formula  symmetry  theory  result
MnCr3(PO4)6  P1, #1  r2SCAN+U  valence-band effective DOS at 300 K 3.3e+20 per cm³; VB1–VB2 splitting in the spin channel of the VBM 0.01 eV; absolute VBM↑–VBM↓ separation 0.37 eV
LiMgVF6  P4_2nm, #102  r2SCAN+U  valence-band effective DOS at 300 K 1.1e+21 per cm³; VB1–VB2 splitting in the spin channel of the VBM 0.00 eV
Li2WF6  P4_2/mnm, #136  r2SCAN+U  valence-band effective DOS at 300 K 1.6e+20 per cm³; VB1–VB2 splitting in the spin channel of the VBM 0.00 eV
V2O3F  Imma, #74  r2SCAN+U  valence-band effective DOS at 300 K 1.1e+20 per cm³; VB1–VB2 splitting in the spin channel of the VBM 0.23 eV; absolute VBM↑–VBM↓ separation 1.92 eV
Cs3MnF6  I4/mmm, #139  r2SCAN+U  valence-band effective DOS at 300 K 3.6e+20 per cm³; VB1–VB2 splitting in the spin channel of the VBM 1.91 eV; absolute VBM↑–VBM↓ separation 2.36 eV
LiMn3(HSeO3)6(SeO3)2  R-3, #148  r2SCAN+U  valence-band effective DOS at 300 K 8.1e+20 per cm³; VB1–VB2 splitting in the spin channel of the VBM 0.00 eV; absolute VBM↑–VBM↓ separation 0.71 eV
TlGdP2S6  P2_1, #4  r2SCAN+rVV10  valence-band effective DOS at 300 K 5.2e+19 per cm³; VB1–VB2 splitting in the spin channel of the VBM 0.16 eV; absolute VBM↑–VBM↓ separation 0.02 eV
CuOs2F12  P-1, #2  r2SCAN+rVV10  valence-band effective DOS at 300 K 1.2e+21 per cm³; VB1–VB2 splitting in the spin channel of the VBM 0.00 eV
PtF3  R-3  DFT-r2SCAN  valence-band effective DOS at 300 K 3.1e+20 per cm³; VB1–VB2 splitting in the spin channel of the VBM 0.00 eV; absolute VBM↑–VBM↓ separation 0.44 eV
Cs2LiPa2Se6  C2/m, #12  r2SCAN+rVV10  valence-band effective DOS at 300 K 9.1e+20 per cm³; VB1–VB2 splitting in the spin channel of the VBM 1.64 eV; absolute VBM↑–VBM↓ separation 1.68 eV
CrVW2O8  Cmmm  r2SCAN+U  valence-band effective DOS at 300 K 3e+19 per cm³; VB1–VB2 splitting in the spin channel of the VBM 0.75 eV; absolute VBM↑–VBM↓ separation 1.85 eV
Cu3Mo2O10  P21/c  DFT-r2SCAN  valence-band effective DOS at 300 K 7.3e+19 per cm³; VB1–VB2 splitting in the spin channel of the VBM 0.00 eV; absolute VBM↑–VBM↓ separation 0.36 eV
Rb2KMoF6  Fm-3m, #225  r2SCAN+U  valence-band effective DOS at 300 K 3.2e+21 per cm³; VB1–VB2 splitting in the spin channel of the VBM 0.00 eV
TlCo2CrCl8  R-3, #148  r2SCAN+U+rVV10  valence-band effective DOS at 300 K 9.3e+20 per cm³; VB1–VB2 splitting in the spin channel of the VBM 0.00 eV; absolute VBM↑–VBM↓ separation 0.09 eV
TlCr(SO4)2  P-3, #147  r2SCAN+U  valence-band effective DOS at 300 K 1.3e+21 per cm³; VB1–VB2 splitting in the spin channel of the VBM 0.07 eV; absolute VBM↑–VBM↓ separation 0.36 eV
NaV4O8  Cm  r2SCAN+U  valence-band effective DOS at 300 K 7e+20 per cm³; VB1–VB2 splitting in the spin channel of the VBM 0.04 eV; absolute VBM↑–VBM↓ separation 2.00 eV
columbite-type NiV2O6  -  r2SCAN+U  valence-band effective DOS at 300 K 2.7e+20 per cm³; VB1–VB2 splitting in the spin channel of the VBM 0.00 eV; absolute VBM↑–VBM↓ separation 0.12 eV
CeYO2S  P3m1, #156  DFT-r2SCAN  valence-band effective DOS at 300 K 1.2e+21 per cm³; VB1–VB2 splitting in the spin channel of the VBM 2.91 eV; absolute VBM↑–VBM↓ separation 2.67 eV
GdB6O9(OH)3  R3c, #161  DFT-r2SCAN  valence-band effective DOS at 300 K 8e+20 per cm³; VB1–VB2 splitting in the spin channel of the VBM 0.00 eV; absolute VBM↑–VBM↓ separation 0.05 eV
SrV6O11  Cc, #9  r2SCAN+U  valence-band effective DOS at 300 K 6.9e+20 per cm³; VB1–VB2 splitting in the spin channel of the VBM 0.00 eV; absolute VBM↑–VBM↓ separation 0.03 eV
Bi25O38  P1, #1  DFT-r2SCAN  valence-band effective DOS at 300 K 3.5e+20 per cm³; VB1–VB2 splitting in the spin channel of the VBM 0.51 eV; absolute VBM↑–VBM↓ separation 0.56 eV
CsZnCrTe3  P2_1/m, #11  r2SCAN+rVV10  valence-band effective DOS at 300 K 1.4e+19 per cm³; VB1–VB2 splitting in the spin channel of the VBM 0.05 eV; absolute VBM↑–VBM↓ separation 0.16 eV
Ca2MgPuO6  P2_1/c, #14  DFT-r2SCAN  valence-band effective DOS at 300 K 1.6e+20 per cm³; VB1–VB2 splitting in the spin channel of the VBM 0.00 eV; absolute VBM↑–VBM↓ separation 1.26 eV
K4CePu3O12  P-1, #2  DFT-r2SCAN  valence-band effective DOS at 300 K 1.1e+20 per cm³; VB1–VB2 splitting in the spin channel of the VBM 0.15 eV; absolute VBM↑–VBM↓ separation 0.20 eV